Computed values

1. α-cristobalite SiO2(101) with 4.9 single silanols per nm², surface O atom (bonded to Si, and to Hf of the adsorbate; 0.3 Å below the adsorbate-free surface's top heavy atom) beside the adsorbed product of the step O-Hf(NEtMe)3* + Me2NNH2 → O-Hf(NEtMe)2(NHNMe2)* + HNEtMe (earlier: Hf(NEtMe)4 binds at O-H and loses NEtMe as HNEtMe), coverage 0.61 per nm²: HSE06 ΔSCF on r2SCAN+rVV10 geometries (remark: its lab check passed, but had no case like this; the product may have lower forms) core-level O 1s binding energy (from the vacuum level of the adsorbate-free surface, calibrated to one measured line) 536.14 eV, core-level O 1s binding-energy shift (relative to the substrate's own line) -1.81 eV
2. hydroxylated α-Al2O3(0001) (15.3 bridging OH/nm²), surface O atom (bonded to 2 H and 2 Al; donating an H bond to Cl, donating 2 H bonds to O; level with the adsorbate-free surface's top heavy atom) beside reacted HCl (split into Cl (with no bond to the surface) and H (on O)), 0.73 nm⁻² coverage: r2SCAN ΔSCF on r2SCAN+rVV10 geometries (remark: its lab check passed, but had no case like this; other products may be lower) core-level O 1s binding energy (from the vacuum level of the adsorbate-free surface, calibrated to one measured line) 537.36 eV, core-level O 1s binding-energy shift (relative to the substrate's own line) 3.12 eV, initial-state part of the O 1s shift (relative to the substrate's own line) 2.43 eV, final-state (screening) part of the O 1s shift (relative to the substrate's own line) 0.69 eV
3. a-HfO2 functionalized with OH at 6.7 groups/nm², surface O atom (bonded to 4 Hf; 3.2 Å below the surface's top heavy atom; one of 2 alike): HSE06 ΔSCF on r2SCAN+rVV10 geometries (remark: its lab check passed, but had no case like this; one small patch, and a learned potential made the glass) core-level O 1s binding energy (from the vacuum level, calibrated to one measured line) 534.43 eV, core-level O 1s binding-energy shift (relative to the substrate's own line) 0.08 eV